Calculated properties

PBEsol run on Mg solute at the Σ13 (431)/[-111] symmetrical tilt grain boundary of fcc Cu, areal solute density 1/0.98 nm⁻² (remark: the same calculation in r2SCAN missed its lab check) finished: ΔE_seg for the most stable segregation site, bulk Cu substitutional reference (negative = attractive) = -0.79 eV
r²SCAN on HSE06 geometries run on AlN, Be–H defect pair (Be_Al–H_i), q = -1, S = 1/2, approximate Cs symmetry (remark: this charge is never the stable one) finished: integrated spin density summed over all Al sites = 0.09 electrons, integrated spin density summed over all Be sites = 0.00 electrons, integrated spin density summed over all H sites = 0.51 electrons, integrated spin density summed over all N sites = 0.40 electrons
dielectric-dependent range-separated hybrid r²SCAN run on monolayer 1T-HfS2 (free-standing) containing OH_S (remark: such values missed their lab check) finished: ε(-/+) − E_v = 2.35 eV, E_c − ε(-/+) = 0.70 eV, (+1/-1) charge transition level relative to the vacuum level = -5.14 eV
optB88-vdW//rev-vdW-DF2 run on Al(C2H5)* + H* -> Al* + C2H6* on RuAl(110) (Al/Ru termination) (remark: this method puts whole depositions too far uphill) finished: Δ_rE for separately adsorbed species = 0.29 eV
HSE06-D3(BJ)//r²SCAN+rVV10 run on H-covered AlN(000-1), neutral Y atom on Al's site, H atop 3 of 4 outermost atoms, 1.00 nm² lateral cell (remark: r2SCAN+rVV10 missed its lab check; includes a rearrangement of the surface) finished: segregation energy from the sixth atomic layer to the fourth atomic layer (negative if favourable) = -0.31 eV
r2SCAN run on α-quartz SiO2(0001) with 9.7 geminal silanols per nm², then modified (added HF: 1.4 per nm²), recoil ejection of H2O from the surface, kick along the outward normal to the group H2O as a whole, which has no covalent bonds to the surface and whose H is outermost, 1.44 nm² cell at 0 K (remark: not checked against measurements) finished: E_removal (neutral H2O to infinite separation, unrelaxed) = 0.75 eV
r2SCAN run on hexagonal HfB2 (P6/mmm), B-site Al (Al_B) finished: QTAIM atomic charge q(Al) = 1.62 e, atomic magnetic moment of aluminum = 0 μ_B, trace of the relaxation volume tensor = 11.3 Å^3, closest Al-B contact = 1.99 Å, closest Al-Hf contact = 2.58 Å
transition-state theory on rev-vdW-DF2 with r²SCAN+rVV10's prefactor run on one adsorbed sodium atom on a dimerized Si(100)-(2×1) surface whose dimer atoms each carry a single hydrogen atom (remark: the same calculation in r2SCAN+rVV10 missed its lab check on barriers; only a scale, as the barrier is under 3 kT) finished: jump rate per path along the easiest diffusion direction at 250 °C = 9.3e+10 s⁻¹, jump rate per path along the easiest diffusion direction at 400 °C = 1.5e+11 s⁻¹
CCSD(T)//ωB97X-D3(BJ) run on gas-phase dissociative ionization e⁻ + SnCl2(NMe2) → SnCl2⁺ + NMe2 + 2 e⁻ (remark: not checked against measurements) finished: reaction threshold energy from thermochemistry at 0 K = 11.06 eV
r2SCAN run on Re-substituted β-Ga2O3 (C2/m, Re on Ga sites, Re/(Re+Ga) = 8.33 at.%, 3.2×10²¹ cm⁻³), periodic neutral impurity centers, 6 O in the first coordination shell, pristine r2SCAN lattice vectors, non-SOC calculation (remark: not checked against measurements; dopant states pin the Fermi level, so the carrier count is an estimate) finished: minority-spin energy shift of the lowest split CBM component (doped minus undoped) = 0.139 eV, spectral weight carried by the lowest level split from the bottom of the conduction band, for minority spin = 88 %, energy of the second-lowest minority-spin CBM-derived level relative to the undoped CBM = 0.618 eV, CBM spectral weight in the second lowest of its split levels (minority spin) = 8 %
ωB97X-D3(BJ) run on abstraction reaction CrO2Cl2 + SiCl3 → CrO2Cl + SiCl4 in the gas phase finished: internuclear separation of the reacting Cr–Cl bond in the first reactant = 2.11 Å, Mayer bond index for the Cr-Cl bond that reacts in the first reactant = 1.05, Hirshfeld stockholder charge of the first reactant's chromium atom = 0.70 e
ωB97M-V/SMD//B3LYP-D4 run on first intermediate in the aqueous oxidation of the Si-Ge bond of SiH(GeH3)(OH)-GeH3 (a cluster model of SiGe) by H2SO5, 3 further explicit waters, etchant at 1 mol/L, its parts already together, multistep oxidation; at this point: adduct finished: Si-Ge Wiberg bond order (bond to the leaving group) = 0.98, IAO-derived charge of the silicon center = 0.65 e, charge of the departing Ge atom in the intrinsic atomic orbital basis = 0.25 e